compound  space group  case  experimental value  theory  remark  result
C2TiU2  C2/m, No. 12  -  -  DFT-r2SCAN  the magnetic order is undecided  net moment 0.01 μB/atom
Nd2Pd3Sb4  P-4m2, No. 115  -  -  r²SCAN+rVV10  -  volume 24.1 Å³/atom
Fe3MnV4  P4/mmm, No. 123  (118) surface  -  DFT-r2SCAN  -  work function 4.04 eV
GaK2O4Tl  I-4, No. 82  -  -  DFT-r2SCAN  -  volume 16.9 Å³/atom
CaMn2N2  P-3m1, No. 164  -  -  DFT-HSE06  -  calculated band gap 1.37 eV
Au2GeSiP2  P1  -  -  AFQMC on cohesion (against r²SCAN+rVV10)  -  correction by AFQMC to the cohesive energy -0.19 eV per atom
Y2ScFe6Os3B6  R-3m  -  -  DFT-r2SCAN  -  shear modulus 109 GPa; Young's modulus 267 GPa
Ga3N2  Imm2  -  -  DFT-r2SCAN  -  volume 12.7 Å³/atom
BaLa2Se4  I-42d, No. 122  (100) surface  -  DFT-r2SCAN  perhaps lowered by a distortion  surface energy 0.63 J/m2
Mg3Rh2Sb4  P-3m1  -  -  r²SCAN+rVV10  -  density 6.33 g/cm³; energy above competing phases 90 meV/atom; cohesive energy 3.59 eV/atom; states at Fermi level 0.42 per eV per atom
GdV  P-3m1, No. 164  -  -  DFT-r2SCAN  -  energy of formation 0.11 eV/atom
O6TbVZr  P-1, No. 2  treated as non-magnetic  -  DFT-r2SCAN  -  density 6.22 g/cm³
B3MgN3Se  P-3, No. 147  -  -  diffusion Monte Carlo on cohesion (with LDA's fixed nodes)  -  cohesive energy by diffusion Monte Carlo 5.98 eV per atom
CuMnO3  Imm2, No. 44  -  -  r²SCAN+U  -  calculated least direct gap 0.63 eV
Mn6MoSc2  I41/amd, No. 141  -  -  DFT-r2SCAN  -  energy of formation -0.01 eV/atom
C3In4  I-43d, No. 220  -  -  DFT-r2SCAN  -  volume 19.2 Å³/atom
Hg3IrO6  R-3c  -  -  DFT-r2SCAN  -  net moment 0.00 μB/atom
Hf2TeO6  P21/c  -  -  r²SCAN+rVV10  -  calculated band gap 2.54 eV
RuSb4Y3  P4/nmm, No. 129  treated as non-magnetic  -  r²SCAN+rVV10  -  energy of formation -0.93 eV/atom
MnO (manganese(II) oxide)  Pca21, No. 29  -  MnO (manganosite, Fm-3m): formation enthalpy = -1.9963 eV/atom (298 K, calorimetry)  r²SCAN+U  -  energy of formation -1.95 eV/atom
MnRh3Sb4  C2/m  -  -  r²SCAN+rVV10  -  net moment 0.00 μB/atom
Mn2SiTe4  P-4m2, No. 115  -  -  r²SCAN+rVV10  -  shear modulus 14 GPa; Young's modulus 35 GPa
Al4B14Ni3Tc7V7  Amm2, No. 38  (001) surface, treated as non-magnetic  -  DFT-PBEsol  -  surface energy 2.41 J/m2
O7V2W  P21, No. 4  -  -  r²SCAN+U+rVV10  -  largest atomic moment 0.87 μB; magnetisation 0.22 T; lead of parallel spins over the best other order 3 meV per magnetic atom